Simulation summary

crystal, space group, system, method, remark, result, lab value
zinc blende CdSe, "F-43m, #216", -, WC, -, "calculated direct gap E_g,dir 0.384 eV", band gap 1.71 eV (zinc blende)
In2LaKCl6, "R3, #146", -, B3PW91, -, calculated energy band gap 5.0 eV, -
LiAuH2S2, Pm, -, GGA-PBEsol, -, atomic volume 16 A^3/atom, -
CdMnHf2C, "P4/mmm, #123", -, HSE, -, calculated energy band gap 0.0 eV, -
Pd5NiGe4, Pm, -0.75% uniaxial strain along [100], MACE-MPA-0 (machine-learned potential), -, atomic volume 16 A^3/atom, -
Mo2ZnMgO8, "P2, #3", -, rSCAN, doubtful, harmonic average of the effective mass of holes over crystal directions 2.396 m₀, -
SrAuSn2, Cmcm, -, optB88-vdW, -, DOS within ~0.2 eV of E_F 0.364 states/eV per atom, -
Zr6SiP2, P-62m, -, r2SCAN+D3(BJ)+SOC, -, atomic volume 19 A^3/atom, -
VAg3Sc3Te8, "R-3m, #166", at p = 3 GPa, r²SCAN, -, calculated energy band gap 0.0 eV, -
Sn4CuPt3Ba2, "P-4m2, #115", at p = 0.5 GPa, HSE, -, calculated energy band gap 0.0 eV, -
Mo2OsTe4, P-1, -, GGA-PBEsol, -, softest optical mode frequency at q = 0 (negative if unstable) 67.88 1/cm, -
Ti3Hf2CN4, "I4mm, #107", -, r²SCAN, -, DOS within ~0.2 eV of E_F 0.369 states/eV per atom, -
In4NAs2Sb, "R3m, #160", uniaxial strain ∥ [0001]: -2%, GGA-PBEsol, -, atomic volume 26 A^3/atom, -
Al3Co3WTa, "Pmm2, #25", -, rVV10, doubtful, atomic volume 14 A^3/atom, -
WVZr, "Imma, #74", uniaxial strain ∥ [001]: +1.2%, PET-MAD-S 1.6 (machine-learned potential), -, E_strained − E_unstrained 1.137 meV atom⁻¹; uniaxial stress (tension positive) 1.764 GPa, -
AuYO2, "P63/mmc, #194", uniaxial strain ∥ [11-20]: +1.5%, SCAN, -, harmonic average of the effective mass of holes over crystal directions 0.725 m₀; E_strained − E_unstrained 1.501 meV atom⁻¹; uniaxial stress (tension positive) 2.051 GPa, -